Crystal, Case, Method, Remark, Total energy minus that of the AbA BcB stacking sequence [meV per unit cell], van der Waals gap (distance between facing atomic planes) [Å], Electrostatic potential step Δφ across the slab (vacuum above minus below) [mV]
bilayer of MoSSe (S-Mo-Se from the bottom) on MoSSe (Se-Mo-S from the bottom) with its upper layer shifted 5/12 of the cell's long diagonal from AbA AbA stacking, "at +4% biaxial strain, sites lettered from the bottom, anions in capitals, AbA BcB is at 1/3", r2SCAN+rVV10, not checked against measurements, 10.39, 3.069, -48.5